First-principles data

PBE0-D3(BJ) predicts that gaseous [GaCl2(NH2)]2 has an interatomic distance between the central gallium atom and the chlorine atom of the ligand of 2.136 Å, an interatomic distance between the central gallium atom and the nitrogen atom of the ligand of 1.980 Å, an IAO charge on the central Ga of 0.88 e, a Bader charge of the central Ga atom of 1.69 e and a M···M distance (M = central atom) of 2.863 Å.

ωB97X-D3(BJ) predicts that gaseous GaClBr⁻ (singlet, anion of: bromochlorogallium) has a d(Ga–Cl) of 2.351 Å, a d(Ga–Br) of 2.535 Å and a Br–Ga–Cl interatomic angle of 98 °.

PBE0-D3(BJ) predicts that gaseous GaCl3(py) (py: pyridine) has an interatomic distance between the central gallium atom and the chlorine atom of the ligand of 2.150 Å, an interatomic distance between the central gallium atom and the nitrogen atom of the ligand of 2.035 Å, an IAO charge on the central Ga of 0.77 e and a Bader charge of the central Ga atom of 1.68 e.

ωB97X-D3(BJ) predicts that gaseous GaCl(PH3) (name: chloro(phosphine)gallium) has a d(Ga–Cl) of 2.253 Å, a d(Ga–P) of 3.088 Å and a Cl–Ga–P interatomic angle of 75 °.